DFT results

TASK on r2SCAN geometries run on S-doped InP (F-43m, 3.1×10²⁰ cm⁻³, 1.56% of P sites substituted), periodically arranged neutral impurities, cell dimensions from r2SCAN+rVV10 for the undoped crystal, no spin-orbit interaction (remark: the same calculation in HSE06 missed its lab check; the sampled k-points may miss some valleys) finished: electron Drude effective mass = 0.258 mₑ, ωp (unscreened) = 1.28 eV
HSE06 on r2SCAN geometries run on Si3Ge (P-4m2) with Bi on 12.5% of the Ge sites (1.5×10²¹ cm⁻³), ordered alloy, periodic array of neutral dopants, at the undoped r2SCAN lattice, no spin-orbit coupling (remark: this method missed its lab check; the sampled k-points may miss some valleys) finished: electron Drude effective mass = 0.420 mₑ, ωp (unscreened) = 2.22 eV
LAK on r2SCAN geometries run on 4H-SiC (P63mc) with P on 2.78% of the Si sites (1.3×10²¹ cm⁻³), periodic array of neutral dopants, site beside 4 C (quasi-cubic), at the undoped r2SCAN lattice, site symmetry 3m, no spin-orbit coupling (remark: the same calculation in HSE06 missed its lab check; another form is close in energy, and other methods may prefer it) finished: electron Drude effective mass = 0.463 mₑ, ωp (unscreened) = 2.00 eV
r2SCAN run on β-Ga2O3 (C2/m) with substitutional I_O at a concentration of 1.6×10²¹ cm⁻³ (2.78% of O sites), periodic array of neutral dopants, site beside 3 Ga (1 of them tetrahedral), at the undoped r2SCAN lattice, no spin-orbit coupling (remark: the same calculation in HSE06 missed its lab check; forms that distort the whole host were lower) finished: electron Drude effective mass = 0.482 mₑ, ωp (unscreened) = 2.13 eV
HSE06 on r2SCAN geometries run on In2O3:H (Ia-3, 4.17% of O sites, [H] = 1.9×10²¹ cm⁻³), neutral dopants on a regular lattice, r2SCAN cell of the dopant-free crystal, SOC off (remark: this method missed its lab check) finished: electron Drude effective mass = 0.511 mₑ, ωp (unscreened) = 2.27 eV
HSE06 on r2SCAN geometries run on SiGe (F-43m) with P on 3.7% of the Ge sites (8.7×10²⁰ cm⁻³), ordered alloy, periodic array of neutral dopants, at the undoped r2SCAN lattice, no spin-orbit coupling (remark: this method missed its lab check) finished: electron Drude effective mass = 0.371 mₑ, ωp (unscreened) = 1.80 eV
LAK on r2SCAN geometries run on InGaZnO4 (R3m) with Zr on 25% of the In sites (3.1×10²¹ cm⁻³), crystal with Ga and Zn in separate layers, periodic array of neutral dopants, at the undoped r2SCAN lattice, no spin-orbit coupling (remark: the same calculation in HSE06 missed its lab check) finished: electron Drude effective mass = 0.747 mₑ, ωp (unscreened) = 2.38 eV
TASK on r2SCAN geometries run on β-Ga2O3 (C2/m) with Sn on 8.33% of the Ga sites (3.2×10²¹ cm⁻³), periodic array of neutral dopants, site beside 6 O, at the undoped r2SCAN lattice, site symmetry m, no spin-orbit coupling (remark: the same calculation in HSE06 missed its lab check) finished: electron Drude effective mass = 0.622 mₑ, ωp (unscreened) = 2.65 eV
TASK on r2SCAN geometries run on As-doped 3C-SiC (F-43m) with 3.12% of the C sites substituted (1.5×10²¹ cm⁻³), neutral dopants on a regular lattice, r2SCAN cell of the dopant-free crystal, SOC off (remark: the same calculation in HSE06 missed its lab check) finished: electron Drude effective mass = 0.344 mₑ, ωp (unscreened) = 2.46 eV
LAK on r2SCAN geometries run on N-doped 3C-SiC (F-43m) with 6.25% of the C sites substituted (3.0×10²¹ cm⁻³), neutral dopants on a regular lattice, r2SCAN cell of the dopant-free crystal, SOC off (remark: the same calculation in HSE06 missed its lab check) finished: electron Drude effective mass = 0.413 mₑ, ωp (unscreened) = 3.18 eV
TASK on r2SCAN geometries run on Y-doped InGaZnO4 (R3m, 25% of Zn sites substituted, 3.1×10²¹ cm⁻³), crystal with separate Ga and Zn layers, neutral dopants in a periodic supercell, undoped r2SCAN lattice parameters, without SOC (remark: the same calculation in HSE06 missed its lab check) finished: electron Drude effective mass = 0.649 mₑ, ωp (unscreened) = 2.55 eV
TASK on r2SCAN geometries run on As-doped Ge (Fd-3m, 3.12 at.% substitutional As, 1.4×10²¹ cm⁻³), periodic charge-neutral doping, pristine r2SCAN lattice constants, SOC not included, using the L-valley conduction band edge (remark: the same calculation in HSE06 missed its lab check; the sampled k-points may miss some valleys) finished: electron Drude effective mass = 0.197 mₑ, ωp (unscreened) = 3.09 eV
TASK on r2SCAN geometries run on S-doped GaAs (F-43m, 8.1×10²⁰ cm⁻³, 3.7% of As sites substituted), neutral dopants on a regular lattice, r2SCAN cell of the dopant-free crystal, SOC off (remark: the same calculation in HSE06 missed its lab check; the sampled k-points may miss some valleys) finished: electron Drude effective mass = 0.239 mₑ, ωp (unscreened) = 2.17 eV
HSE06 on r2SCAN geometries run on ZnO in the P63mc structure containing 8.8×10²⁰ germanium impurities per cubic centimeter on 2.08% of the zinc lattice positions, neutral dopants on a regular lattice, r2SCAN cell of the dopant-free crystal, SOC off (remark: this method missed its lab check) finished: electron Drude effective mass = 0.479 mₑ, ωp (unscreened) = 2.25 eV
r2SCAN run on Sn-doped InP (F-43m, 3.1×10²⁰ cm⁻³, 1.56% of In sites substituted), periodically arranged neutral impurities, cell dimensions from r2SCAN+rVV10 for the undoped crystal, no spin-orbit interaction (remark: the same calculation in HSE06 missed its lab check; the band is ill-defined at some k-points; the sampled k-points may miss some valleys) finished: electron Drude effective mass = 0.249 mₑ, ωp (unscreened) = 1.30 eV
TASK on r2SCAN geometries run on InGaZnO4 (R3m) with Al on 25% of the Zn sites (3.1×10²¹ cm⁻³), crystal with Ga and Zn in separate layers, periodic array of neutral dopants, at the undoped r2SCAN lattice, no spin-orbit coupling (remark: the same calculation in HSE06 missed its lab check) finished: electron Drude effective mass = 0.658 mₑ, ωp (unscreened) = 2.54 eV
r2SCAN run on S-doped InP (F-43m, 6.1×10²⁰ cm⁻³, 3.12% of P sites substituted), periodically arranged neutral impurities, cell dimensions from r2SCAN+rVV10 for the undoped crystal, no spin-orbit interaction (remark: the same calculation in HSE06 missed its lab check; the sampled k-points may miss some valleys) finished: electron Drude effective mass = 0.275 mₑ, ωp (unscreened) = 1.75 eV
LAK on r2SCAN geometries run on SnO2 (P42/mnm) doped on the Sn site at an atomic ratio P/(P+Sn) of 6.25% (1.7×10²¹ cm⁻³), neutral dopants on a regular lattice, r2SCAN cell of the dopant-free crystal, SOC off (remark: the same calculation in HSE06 missed its lab check) finished: electron Drude effective mass = 0.453 mₑ, ωp (unscreened) = 2.29 eV
TASK on r2SCAN geometries run on SnO2 (P42/mnm) doped on the Sn site at an atomic ratio As/(As+Sn) of 6.25% (1.7×10²¹ cm⁻³), neutral dopants on a regular lattice, r2SCAN cell of the dopant-free crystal, SOC off (remark: the same calculation in HSE06 missed its lab check; the mass is rough, as the band is strongly mixed) finished: electron Drude effective mass = 0.476 mₑ, ωp (unscreened) = 2.24 eV
r2SCAN run on Zr-doped InGaZnO4 (R3m, 25% of Zn sites substituted, 3.1×10²¹ cm⁻³), crystal with separate Ga and Zn layers, neutral dopants in a periodic supercell, undoped r2SCAN lattice parameters, without SOC (remark: the same calculation in HSE06 missed its lab check) finished: electron Drude effective mass = 0.836 mₑ, ωp (unscreened) = 3.18 eV
r2SCAN run on SnO2 (P42/mnm) doped on the Sn site at an atomic ratio Ta/(Ta+Sn) of 4.17% (1.1×10²¹ cm⁻³), neutral dopants on a regular lattice, r2SCAN cell of the dopant-free crystal, SOC off (remark: the same calculation in HSE06 missed its lab check) finished: electron Drude effective mass = 0.422 mₑ, ωp (unscreened) = 1.94 eV
LAK on r2SCAN geometries run on Sn-doped InAs (F-43m, 6.25% of In sites substituted, 1.1×10²¹ cm⁻³), periodically arranged neutral impurities, cell dimensions from r2SCAN+rVV10 for the undoped crystal, no spin-orbit interaction (remark: the same calculation in HSE06 missed its lab check; the mass is rough, as the band is strongly mixed; the sampled k-points may miss some valleys) finished: electron Drude effective mass = 0.279 mₑ, ωp (unscreened) = 2.34 eV
LAK on r2SCAN geometries run on SiC (polytype 4H, P63mc) with 7.6×10²⁰ cm⁻³ of N impurities at 1.56% occupancy of the C sublattice, ordered neutral k-site dopants, 4 Si neighbors, undoped-host lattice (r2SCAN), site sym. 3m, w/o SOC (remark: the same calculation in HSE06 missed its lab check; another form is close in energy, and other methods may prefer it) finished: electron Drude effective mass = 0.435 mₑ, ωp (unscreened) = 1.55 eV
LAK on r2SCAN geometries run on GaN:Ge (P63mc, [Ge] = 2.7×10²¹ cm⁻³, 6.25% of Ga sites), neutral dopants on a regular lattice, r2SCAN cell of the dopant-free crystal, SOC off (remark: the same calculation in HSE06 missed its lab check) finished: electron Drude effective mass = 0.624 mₑ, ωp (unscreened) = 2.46 eV